We ran DFT-r2SCAN on Tl5Pu3O12 (P-62m) and found that its m(Pu) is 1.66 μB.
When Rb₂GaTiBr₆ (P2₁/c) is calculated with r2SCAN+U+rVV10, the dNN(Ti–Br) is 2.60 Å, the dNN(Ga–Br) is 2.98 Å and the dNN(Rb–Br) is 3.40 Å.
When K2ErBiSe4 (P2/m) is calculated with r2SCAN+rVV10, the Se 4p electron count per atom (filled states) is 4.9 and the selenium 4p band centre (filled states only, valence band top at zero) is -1.63 eV.
We ran DFT-r2SCAN on ordered Hf₀.₂₅Zr₀.₇₅Rh (P4/mmm) and found that its mean atoms-in-molecules (AIM) charge on Hf is 1.63 e, its mean atoms-in-molecules (AIM) charge on Zr is 1.56 e and its mean atoms-in-molecules (AIM) charge on Rh is -1.58 e.
When Hf₂ZrC₃ (Pnma) is calculated with DFT-r2SCAN, the density of electronic states at εF is 0.12 per eV per atom.
We ran r2SCAN+rVV10 on In₃Sn₂Bi₂ (Immm) and found that its nearest-neighbour spacing d(Sn–Sn) is 3.03 Å, its dNN(Sn–Bi) is 3.24 Å and its nearest-neighbour spacing d(In–In) is 3.28 Å.
When Ba₂Pt₃O₈ (C2/m) is calculated with DFT-HSE06, the calculated E_gap is 2.48 eV.
We ran DFT-r2SCAN on Sc3SbSe2 (C2/c) and found that its real part of the dielectric function at 633 nm is 4.5 and its absorptive part ε2 of the complex permittivity for 633 nm light is 5.9.
When Ca₆CuIn₃ (P2₁/m) is calculated with DFT-r2SCAN, the electric field gradient (EFG) Vzz at copper nuclei is 1.79 ×10²¹ V/m², the η of the EFG at Cu is 0.13, the Cu NQCC (absolute value) is 9.51 MHz and the highest-frequency Cu NQR line is 4.77 MHz.
We ran DFT-r2SCAN on Ca₂Pd₆B (P4/mmm) and found that its mean atomic volume is 16.1 Å3/atom.
When Cu3Sn (Pm-3m) is calculated with DFT-r2SCAN, the dip position in the reflection spectrum is 410 nm and the reflectivity at the dip wavelength is 45 %.
We ran DFT-r2SCAN on Sr₂ScPt₇P₃ (I4̄m2) and found that its bulk elastic modulus is 153 GPa.